Simulation summary

Calculations on the second transition state in the aqueous cleavage of the Si-O bond of Si(OH)3-OCH3 (a cluster model of deposited SiO2) by H3PO4 (3 further explicit waters, etchant at 1 mol/L, associative path; at this point: H transfer) with B3LYP-D4/C-PCM yield a Si–O distance to the leaving group of 1.733 Å and an imaginary frequency magnitude of 262 cm-1.
With r2SCAN with a full core hole, we obtain for an O atom (neighbours Ga at 1.89 Å (which has 4 O), Zn at 2.00 Å (4 O), Zn at 2.03 Å (4 O), Zn at 2.11 Å (5 O)) in amorphous Ga-Zn-O with Ga:Zn = 1:5 (no defects, quench #3, broadening = 1 eV, energy calibrated to expt. ZnO peak) (remark: not checked against measurements; a learned potential made the glass) an O K-edge absorption cross section at the 1st of 2 peaks of 1.41 Mb and a cross section at the 2nd of 2 maxima in the O K-edge NEXAFS of 0.55 Mb.
Calculations on Co5 adsorbed on clean wurtzite ZnO(10-10) (most favorable adsorption geometry found, cluster unreacted with the surface) with rev-vdW-DF2 (remark: the same calculation in r2SCAN+rVV10 missed its lab check; rests on an intact structure that is metastable against reacting with the surface) yield an Eb = [n E_adatom/slab − E_cluster/slab − (n − 1) E_slab]/n of 0.92 eV, a detachment energy of one atom to an isolated adatom of 1.44 eV, an energy per atom relative to the bulk metal of 1.67 eV, a mean adsorption energy per atom relative to free atoms (positive = exothermic) of 3.50 eV and a fragmentation energy into adsorbed clusters of 3 and 2 atoms of 1.32 eV.
Calculations on an N atom (bonded to 1 H at 1.02 Å and 2 Si at 1.77 to 1.79 Å; bonded to the added H; 0.4 Å into the Si from the interface) at interstitial H (charge +1; 0.4 Å into the amorphous Si3N4 from the interface) in a stack of Si₃N₄-covered Si(001) with PBEsol ΔSCF on HSE06 geometries (remark: atoms' shifts narrowly missed their lab check; one small model of the interface; a bond of the stack has broken; includes this model's interface dipole) yield a ΔEB(N 1s) referenced to the average line position inside the a-Si₃N₄ layer without the defect of 0.62 eV, a N 1s initial-state shift with respect to the average binding energy in the interior of the amorphous Si₃N₄ without the defect of 0.95 eV and a final-state relaxation component of the nitrogen 1s photoemission shift from the average line inside the amorphous Si₃N₄ before the defect is introduced of -0.33 eV.
Calculations on the aqueous conversion of [Cd(C3H4N2)2(H2O)4]²⁺ (octahedral, singlet, ligand bound by 2 ring N, protonated at ring N ×2) to [Cd(C3H4N2)2(H2O)3]²⁺ (trigonal bipyramidal, singlet, ligand bound by 2 ring N, protonated at ring N ×2) (balanced by liquid water; ligand, in any protonation state: imidazole) with ωB97M-V/SMD//B3LYP-D4 with no outer waters (remark: not checked against measurements) yield a standard Gibbs energy difference (products − reactants) at 25 °C of 5.9 kJ/mol.
Calculations on *H₂O + *O → 2 *OH over Ti₅Si₃(0001) (Si/Ti-terminated) with harmonic transition-state theory on rev-vdW-DF2 (remark: this method missed its lab check on barriers; the program warned about an electronic state; an adsorbed atom has sunk below the surface; the barrier may be too low, as DFT didn't follow the whole path) yield a 200 °C forward rate constant per site at unit coverages, log10(k/s⁻¹) of 3.5, a 300 °C forward rate constant per site at unit coverages, log10(k/s⁻¹) of 5.0 and a 400 °C forward rate constant per site at unit coverages, log10(k/s⁻¹) of 6.0.
With r2SCAN, we obtain for a free-standing 5.08 nm thick (110) film of IrAl [Pm-3m] (24 atomic layers, 300 K, current along [001]) (remark: not checked against measurements) a ballistic conductance per unit width for a Fermi level shift of -0.2 eV of 23.9 G₀/nm, a ballistic conductance per unit width for a Fermi level shift of -0.1 eV of 24.5 G₀/nm, a ballistic conductance per unit width for a Fermi level shift of +0.1 eV of 24.9 G₀/nm and a ballistic conductance per unit width for a Fermi level shift of +0.2 eV of 28.3 G₀/nm.
Calculations on the reaction Ti(CH3CH(CH3)O)4(g) + (CH3)2NNH2(g) → TiN(s) + 3 CH3C(CH3)O(g) + CH3CH2CH3(g) + HN(CH3)2(g) + 1/2 H2(g) + H2O(g) with RPBE//rev-vdW-DF2 (remark: this method missed its lab check, putting depositions too far uphill) yield a ZPE-uncorrected reaction energy (electronic energies only) of 0.43 eV, a reaction free energy at 200 °C with each gas at 1 bar of -3.46 eV, a reaction free energy at 300 °C with each gas at 1 bar of -4.17 eV and a reaction free energy at 400 °C with each gas at 1 bar of -4.88 eV.
With HSE06, we obtain for the tin–vacancy complex (Sn(Ga)–V(Ga)) in monoclinic Ga₂O₃ (charge 0, spin 1, on the Ga site with 4 O at a mean 1.84 Å and the Ga site with 4 O at a mean 1.84 Å, about C2h symmetry, nucleus: O with 4 Ga at 1.88 to 2.10 Å, 2.77 Å from the atom with the most spin, mean of 4 alike) an isotropic ¹⁷O hyperfine constant A_iso of -1.87 MHz, an anisotropic part b of the ¹⁷O hyperfine interaction (A∥ = a_iso + 2b) of -2.21 MHz, an eQV_zz/h at the ¹⁷O nucleus of -2.30 MHz, an asymmetry parameter η of 0.39, an atomic spin population (Voronoi partitioning) of 0.022 electrons and a s-projected spin magnetization within the atom's PAW sphere of 0.001 electrons.
With PBEsol on r2SCAN geometries, we obtain for Pt substituted at the Ti position in non-crystalline Ti₄₇N₃₃O₂₀ (mean value over the sites sampled) (remark: not checked against measurements; a learned potential made the glass; other atoms move most in some hops; some hops don't start from their lowest state; only 1 site gave a value; sites were chosen for an easy hop of the host's atom) a migration barrier into a neighboring Ti vacancy of 0.40 eV.
With BEEF-vdW on rev-vdW-DF2 geometries, we obtain for an ordered monolayer of the amine C18H39N (R-NH2 → RNH2*, R = octadecyl) on unmodified aluminum (111) (molecular coverage 4.84 nm⁻², 1 per periodic cell) (remark: not checked against measurements; a thicker slab binds a little more weakly) an energy of reaction per attached molecule starting from the unfunctionalised substrate and the gas (negative if downhill) of -1.40 eV.
With RPBE ΔSCF on r2SCAN+rVV10 geometries, we obtain for an N atom (in C9H24N3Zr; bonded to 2 C and Zr, and to 2 Mo of the surface) of reacted Zr(NEtMe)4 (split into C9H24N3Zr (on Mo and O) and C3H8N (on Mo)) on Mo(110), with half a layer of O in threefold hollows (2×1) (coverage 0.55 per nm²) (remark: not checked against measurements; other products may be lower) a core-level N 1s binding-energy shift (relative to N bonded to 2 C and Zr in gaseous Zr(NEtMe)4, after adding the adsorbate-free surface's work function) of 0.87 eV.
With r2SCAN, we obtain for an In atom (bonded to 5 O; to 4 O without the defect; 2.68 Å from the defect) at interstitial H (charge -1; as a hydroxyl; nearest metals Zn at 2.3 Å, Zn at 2.6 Å, In at 2.7 Å, In at 2.7 Å and In at 3.0 Å) in amorphous In-Zn-O with In:Zn = 5:1 (remark: not checked against measurements; a learned potential made the glass; it may ionize in a larger cell; metals trap two of the electrons, and in HSE06 such forms are almost never as stable as charge +1; includes a lasting rearrangement of the glass; without the cell's charged background, about 0.2 eV higher per unit of positive charge; with the core hole its sign may differ) an initial-state chemical shift of the In 1s binding energy from its mean in the defect-free film of 0.08 eV and an In 1s binding energy shift without final-state effects, relative to the same atom in the absence of the defect of 0.11 eV.
Calculations on the reaction O-BCl2* + H2 → O-BHCl* + HCl (co-reactant's ligand exchange; following O-H* + BCl3 → O-BCl2* + HCl; the grafted B is bonded to one O of the surface) on α-cristobalite SiO2(101) with 4.9 single silanols per nm² (1.63 nm² cell) with transition-state theory on HSE06-D3(BJ)//r2SCAN+rVV10 with a CCSD(T) cluster correction (remark: r2SCAN+rVV10 missed its lab check on barriers) yield a base-10 logarithm of the forward reaction rate (s⁻¹ per vacant site) for the gaseous reactant at 1 Torr and 100 °C of -20.8, a base-10 logarithm of the forward reaction rate (s⁻¹ per vacant site) for the gaseous reactant at 1 Torr and 200 °C of -15.6, a base-10 logarithm of the forward reaction rate (s⁻¹ per vacant site) for the gaseous reactant at 1 Torr and 300 °C of -12.2 and a base-10 logarithm of the forward reaction rate (s⁻¹ per vacant site) for the gaseous reactant at 1 Torr and 400 °C of -9.9.
Calculations on the transition state of the gas-phase protolysis Ir(hfac)(CO)2 + N2H4 → Ir(NH2NH)(CO)2 + Hhfac (singlet path, step 1 of 2; Hhfac: hexafluoroacetylacetone (enol), hfac: hexafluoroacetylacetonate) with ωB97X-D3(BJ) yield a r_Ir–O (bond cleaved in the reaction) of 2.39 Å, a Mayer bond index of the Ir-O bond that the reaction cleaves of 0.10, a r_H–N (bond cleaved in the reaction) of 1.03 Å, a Mayer bond index of the H-N bond that the reaction cleaves of 0.91, a distance between the Ir and N atoms that become bonded in the reaction of 2.10 Å and a Mayer bond order of the Ir–N bond formed in the reaction of 0.86.
Calculations on aqueous SiF3-AsH2 (before any attack on the bond shown by the dash) with B3LYP-D4/C-PCM yield a Si–As distance to the leaving group of 2.336 Å.
With optB88-vdW on rev-vdW-DF2 geometries, we obtain for an ordered monolayer of the thiol C11H24S (R-SH → RS* + H*, R = undecyl, H* on a surface anion) on bare SnO₂(110) in the rutile structure (molecular coverage 4.66 nm⁻², 2 per periodic cell) (remark: this kind of calculation missed its lab check; sensitive to the slab's thickness; such changes were mostly too negative; may be far off, as the layer closes the slab's gap) a work function shift ΔΦ on coating (vacuum-level step, excluding band bending) of -2.57 eV.
Calculations on an O atom (bonded to 1 In and 3 Zn; 3.34 Å from the defect) at an O vacancy (charge 0; the missing O was bonded to 1 Ga and 3 Zn; nearest metals Ga at 1.4 Å, Zn at 1.7 Å, Zn at 1.8 Å, Zn at 2.5 Å and Zn at 3.5 Å) in non-crystalline In–Ga–Zn oxide with [In]:[Ga]:[Zn] = 1:3:6 with r2SCAN (remark: not checked against measurements; a learned potential made the glass; with the core hole its sign may differ) yield an initial-state chemical shift of the O 1s binding energy from its mean in the defect-free film of -0.22 eV and an O 1s binding energy shift without final-state effects, relative to the same atom in the absence of the defect of 0.07 eV.
Calculations on the reaction Fe* + CH3COOH(g) → Fe(CH3COO)* + 0.5 H2(g) at the added Fe atom (originally bonded to 4 Fe) on adatom on Fe(110) (lateral cell area of 1.44 nm²) with RPBE//r2SCAN+rVV10 (remark: not checked against measurements; a state may be metastable) yield a ΔE_uptake of the ligand of -0.92 eV.
Calculations on the nitrogen–tin complex (N(Ge)–Sn(Ge)) in diamond-cubic Ge [Fd-3m] (M_tot = 0 μ_B at q = +1, M_tot = 1 μ_B at q = 0) with r2SCAN + one-dimensional multiphonon theory with HSE06 coupling (remark: depends on the cell's size; from an extrapolated curve; other routes probably dominate; such values missed their lab check badly, and real capture can be far faster) yield a direct NMP electron capture cross section, 300 K, charge state +1 of 2.6e-24 cm².
With r2SCAN on HSE06 geometries, we obtain for the silicon–silicon complex (Si(C)–Si(C)) in 4H-SiC [P6₃mc] (4H polytype, charge +1, spin 1/2, on the hexagonal site of C and the hexagonal site of C, about Cs symmetry, nucleus: C with 4 Si at 1.87 to 1.90 Å, 3.22 Å from the atom with the most spin, mean of 2 alike) an atomic spin population (Voronoi partitioning) of 0.091 electrons.
With RPBE//rev-vdW-DF2, we obtain for the elementary step Si₃H₈* → SiH₃SiH₂SiH₂* + H* on RuSi(110) (CsCl structure, Ru/Si termination) precovered with 14.4 Si nm⁻² (simulation cell of 0.97 nm² in the surface plane) (remark: the reactant is unbound in this method, so this means little) an Ea from the adsorbed reactant of 0.79 eV.
With HSE06, we obtain for Cd on Ti's site in tetragonal BaTiO3 [P4mm] (with the pure elements as reservoirs) (remark: the perfect host is probably unstable at 0 K; a hybrid suits this metal reservoir poorly; not checked against measurements) a formation energy with the Fermi level at midgap of 7.53 eV, an energetically most favorable charge state, Fermi level halfway between VBM and CBM of -2 e, a charge-state 0 formation energy (EF at the VB maximum) of 9.77 eV and a charge-state -2 formation energy (EF at the VB maximum) of 10.88 eV.
With HISS, we obtain for interstitial hydrogen near the Si(001)/SiO₂ interface (model 2) (1.2 Å into the Si from interface 1, bonded to 2 Si at charge +1, bonded to 1 O at charge -1) (remark: one site in one model; the H stays a proton, with its electrons on the stack's own atoms; the same calculation in HSE06 missed its lab check) an effective correlation energy U (negative for negative-U behavior), charge state 0 of 0.50 eV.
Calculations on the dissociation of adsorbed CH₃C(CH₃)NCCH₂ into adsorbed CH₃CCH₃ and CH₂CN on Ni/Si-terminated NiSi(010) (lattice parameters b < a < c) with harmonic transition-state theory on r2SCAN+rVV10//rev-vdW-DF2 (remark: the same calculation in rev-vdW-DF2 missed its lab check on barriers) yield a log10(k1/s⁻¹), forward step, T = 200 °C of 0.7, a log10(k1/s⁻¹), forward step, T = 300 °C of 3.0, a log10(k1/s⁻¹), forward step, T = 400 °C of 4.6 and a log10 of the reverse reaction rate per site in s⁻¹ at unit coverages and 300 °C of 0.0.
With DD-r2SCAN, we obtain for the silicon–tungsten complex (Si(Hf)–W(Hf)) in m-HfO₂ (most stable geometry for each charge state) (remark: the supercell may bias an open shell's anisotropy; not checked against measurements) a dE_f/dε for biaxial strain in the (001) plane, tension positive, q = 0 of 113 meV/% and a ∂E_form/∂ε for [100] uniaxial loading with free lateral relaxation, tensile strain positive, charge 0 of -19 meV/%.
With harmonic transition-state theory on optB88-vdW//rev-vdW-DF2, we obtain for the elementary step CH₄* → CH₃* + H* on D0₂₃-type ZrAl₃(110) with Al termination (remark: the same calculation in rev-vdW-DF2 missed its lab check on barriers) a log10(k1/s⁻¹), forward step, T = 200 °C of -3.0, a log10(k1/s⁻¹), forward step, T = 300 °C of -0.6, a log10(k1/s⁻¹), forward step, T = 400 °C of 1.1, a log10 of the reverse reaction rate per site in s⁻¹ at unit coverages and 300 °C of 1.5 and a log10 of the reactive sticking coefficient at 300 °C of -11.7.
With harmonic transition-state theory on RPBE//rev-vdW-DF2, we obtain for Al(CH₃)₃Cl_ads + Cu_ads → Al(CH₃)₂Cl_ads + Cu(CH₃)_ads on the θ-CuAl₂(101) surface terminated by both Al and Cu (remark: the barrier may be too low, as DFT didn't follow the whole path) a log10 of the reverse reaction rate per site in s⁻¹ at unit coverages and 300 °C of 7.3.
With HISS, we obtain for an O vacancy with 2 La in place of 2 Hf beside it near the interface of amorphous HfO2 on monolayer WSe2 (a-HfO₂ side of interface 1, d = 2.0 Å) (remark: one site in one model; shallow levels aren't counted) a charge state stable throughout the bandgap of single-layer WSe₂ of 0.00 e.
Calculations on Cd migration by the vacancy mechanism in IrSi [Pnma] (on Si's site, paired with a vacancy of Si, axes b < a < c) with optB86b-vdW on r2SCAN geometries (remark: the same calculation in r2SCAN missed its lab check; an upper bound) yield an activation energy of diffusion at a fixed vacancy concentration of 0.95 eV.
With r2SCAN, we obtain for the arsenic–fluorine complex (As(N)–F(N)) in wurtzite GaN (M_tot = 1 μ_B at q = +1, M_tot = 0 μ_B at q = 0) (remark: one charge is never the lowest (negative U); such values missed their lab check) a Franck–Condon energy EFC in final charge state +1, from the ground-state geometry of initial charge state 0 of 0.87 eV, a mean number of phonons emitted (Huang–Rhys factor) on relaxing in charge state +1 from the charge 0 geometry of 32, an effective phonon energy ħΩ in charge state +1, along the +1/0 configuration coordinate of 24 meV, a Franck–Condon energy EFC in final charge state 0, from the ground-state geometry of initial charge state +1 of 0.95 eV, a mean number of phonons emitted (Huang–Rhys factor) on relaxing in charge state 0 from the charge +1 geometry of 27 and an effective phonon energy ħΩ in charge state 0, along the +1/0 configuration coordinate of 31 meV.
Calculations on the chlorine–gallium complex (Cl(O)–Ga(Zr)) in baddeleyite (ZrO₂) (charge -1, spin 1/2, on the O site with 3 Zr at a mean 2.09 Å, about C1 symmetry, nucleus: Zr with 7 O at 2.05 to 2.30 Å, 5.64 Å from the atom with the most spin) with DD-PBE0 on HSE06 geometries (remark: hardly checked against measurements for such a metal; this charge is never the stable one; the orbital term is left out, and may be large; the isotropic part lacks core polarization) yield an axial hyperfine parameter b of ⁹¹Zr (defined by A∥ = a + 2b) of 0.41 MHz.